Calculated properties

AgPd(IO3)3 [P-1]
functional: r2SCAN meta-GGA
average Bader charge of Ag: 0.75 e
average Bader charge of Pd: 0.98 e
average Bader charge of I: 2.66 e
average Bader charge of O: -1.08 e

Fe2MgPd8 [C2/m]
functional: r2SCAN meta-GGA
average Bader charge of Mg: 1.61 e
average Bader charge of Fe: 0.80 e
average Bader charge of Pd: -0.40 e